Simulation summary

Within r2SCAN, a neutral native titanium interstitial in ordered Zr0.75Ti0.25O2 (space group I-42m) (24-atom cell, μ_i = μ_i(pure element)) (remark: doubtful: it includes the strain energy of another functional's geometry) is found to have an E_form of 1.6 eV.
A neutral vacancy on the chlorine sublattice in BrClZr (space group P4/nmm) (24-atom cell, μ_i = μ_i(pure element)) was studied in PET-OMat-S (machine-learned potential), where its E_form equals 2.1 eV.
Within PBE, a neutral native yttrium interstitial in PPbSeY (space group P4/mmm) (32-atom cell, μ_i = μ_i(pure element)) is found to have an E_form of 1.9 eV.
Within PET-OMat-S (machine-learned potential), a neutral vacancy on the platinum sublattice in GePd2Pt2Si (space group Pmmm) (24-atom cell, μ_i = μ_i(pure element)) is found to have an E_form of 1.4 eV.
A neutral vacancy on the tellurium sublattice (site 2 of 2) in a sheet of molybdenum ditelluride (in the tellurium-rich limit, using a cell of 36 atoms) was studied in LDA (remark: doubtful: it includes the strain energy of another functional's geometry), where its E_form equals 2.2 eV.
Neutral antisite tin on the lithium sublattice in LiPd2Sn (space group Fm-3m) (32-atom cell, μ_i = μ_i(pure element)) was studied in LDA (remark: doubtful: it includes the strain energy of another functional's geometry), where its E_form equals 1.0 eV.
Within r2SCAN+D3(BJ), a neutral Br interstitial in RuIrBr6 (space group P-31m) (24-atom cell, from the pure elements) is found to have an E_form of 1.7 eV.
Within LDA, a neutral Ti vacancy in HfTi2N3 (space group I4/mmm) (30-atom cell, from the pure elements) (remark: doubtful: it includes the strain energy of another functional's geometry) is found to have an E_form of 3.5 eV.
A neutral vacancy on the carbon sublattice in diniobium carbide (space group P-3m1) ((0001) biaxial strain ε = -1%, 27-atom cell, Nb-rich limit) was studied in PBEsol, where its E_form equals 1.3 eV.
A neutral vacancy on the nitrogen sublattice (site 3 of 8) in GeN4Si2 (space group Pm) (28-atom cell, μ_i = μ_i(pure element)) was studied in SevenNet-l3i5 (machine-learned potential), where its E_form equals 5.2 eV.
Within RPBE, neutral antisite tellurium on the selenium sublattice in a sheet of HfSeTe (36-atom cell, μ_i = μ_i(pure element)) (remark: doubtful: it includes the strain energy of another functional's geometry) is found to have an E_form of 0.9 eV.
Neutral antisite aluminum on the yttrium sublattice in AlN3ScY (space group P3m1) (24-atom cell, μ_i = μ_i(pure element)) was studied in r2SCAN (remark: doubtful: it includes the strain energy of another functional's geometry), where its E_form equals 1.6 eV.
Within LDA, a neutral vacancy on the oxygen sublattice in yttrium oxide (space group R-3c) (in the yttrium-rich limit, using a cell of 30 atoms) is found to have an E_form of 0.7 eV.
Within MS2, a neutral H interstitial in MoSi2-type FeAl2 (space group I4/mmm) (27-atom cell, from the pure elements) (remark: doubtful: it includes the strain energy of another functional's geometry) is found to have an E_form of 0.9 eV.
Within PBEsol, a neutral Rb interstitial in RbMg2AsSe (space group I-4m2) (under -1% of biaxial strain in the (001) plane (on the ordered crystal's own axes), 25-atom cell, from the pure elements) is found to have an E_form of -0.3 eV.
Within RPBE, a neutral Te interstitial in Hf2SSe2Te (space group P3m1) (24-atom cell, from the pure elements) (remark: doubtful: it includes the strain energy of another functional's geometry) is found to have an E_form of 3.3 eV.
A neutral vacancy on the lanthanum sublattice in B4C2La (space group P4/mmm) (28-atom cell, μ_i = μ_i(pure element)) was studied in PET-OMat-S (machine-learned potential), where its E_form equals 1.3 eV.
Within MACE-MPA-0 (machine-learned potential), a neutral Ti vacancy (site 3 of 3) in Ti4GeSi7 (space group C2) (24-atom cell, from the pure elements) is found to have an E_form of 3.4 eV.
Within MACE-MPA-0 (machine-learned potential), a neutral Ta-on-W antisite in TaNb2W4Al (space group P4/mmm) (32-atom cell, from the pure elements) is found to have an E_form of -0.2 eV.
A neutral vacancy on the phosphorus sublattice (site 3 of 3) in AlAsGa3P3 (space group R3m) (32-atom cell, μ_i = μ_i(pure element)) was studied in LDA (remark: doubtful: it includes the strain energy of another functional's geometry), where its E_form equals 3.3 eV.
A neutral K vacancy in KLuS2 (space group R-3m) (28-atom cell, from the pure elements) was studied in r2SCAN (remark: doubtful: it includes the strain energy of another functional's geometry), where its E_form equals 3.6 eV.
Within MACE-MPA-0 (machine-learned potential), a neutral vacancy on the scandium sublattice (site 2 of 2) in ordered Sc0.75In0.25N (space group I4/mmm) (32-atom cell, μ_i = μ_i(pure element)) is found to have an E_form of 7.9 eV.
A neutral vacancy on the titanium sublattice in rock-salt titanium nitride (in the titanium-rich limit, using a cell of 32 atoms) was studied in PET-MAD-S 1.6 (machine-learned potential), where its E_form equals 3.3 eV.
A neutral Al vacancy in Na2Al2SiGe (space group P4mm) (24-atom cell, from the pure elements) was studied in PBE, where its E_form equals 1.3 eV.